| formula | system | functional | remark | result |
|---|---|---|---|---|
| 0.50 ML O/W(110) in the (2×1) phase (3-fold hollow sites) | reaction MoF6 → MoF5* + F*, 1.13 nm² cell | optB88-vdW//r2SCAN+rVV10 | r2SCAN+rVV10 missed its lab check on barriers | apparent activation energy relative to the separated reactants -1.23 eV |
| amorphous SiO2 with 4.1 OH per nm², carrying the product of O-H* + Mo(cht)(CO)3 → O-Mo(CO)3(cht·H)* | reaction Mo(CO)3(cht·H)* + H2 → MoH(CO)3(cht·H)* + H* (with that H on an atom that held the fragment), 1.45 nm² cell | rev-vdW-DF2//r2SCAN+rVV10 | not checked against measurements; a lower path may exist; one patch of a glass that a learned potential made; the reference surface relaxed to a lower form; the slab has a lower form | apparent activation energy relative to the separated reactants 1.23 eV |
| amorphous Si3N4 with 4.3×10¹⁴ cm⁻² NH2 and 4.3×10¹⁴ cm⁻² NH | reaction N-H* + HfCpCl3 → N-Hf(C5H5)Cl2* + HCl (HfCpCl3 = trichloro(cyclopentadienyl)hafnium) at a full inhibitor layer of acetic acid (bound by AcOH + NH2* → C2H3O2* + NH3; 4.3 per nm²), 1.16 nm² cell | ωB97M-V//r2SCAN+rVV10 | not checked against measurements; its edge-sharing tetrahedra may be unusually reactive; one patch of a glass that a learned potential made; the slab has a lower form | apparent activation energy relative to the separated reactants 0.63 eV; activation barrier relative to the adsorbed state 1.90 eV; ΔETS = ETS(with inhibitor) − ETS(without inhibitor), best site on each surface 1.35 eV; ΔE_rxn (separated reactants → separated products) 0.19 eV |
| a-Al2O3 (7.2 OH/nm²) | reaction [C2H3O2]* + AlMe2(OiPr) → Me* + [C2H3O2]AlMe(OiPr)* (AlMe2(OiPr) = isopropoxodimethylaluminium) at a full inhibitor layer of acetic acid (bound by AcOH + OH* → C2H3O2* + H2O; 5.4 per nm²), 1.11 nm² cell | HSE06-D3(BJ)//r2SCAN+rVV10 | not checked against measurements; one patch of a glass that a learned potential made; the reference layer relaxed to a lower form; the slab has a lower form | apparent activation energy relative to the separated reactants 0.79 eV; activation barrier relative to the adsorbed state 2.24 eV; ΔE, separated reactants → adsorbed products 0.21 eV |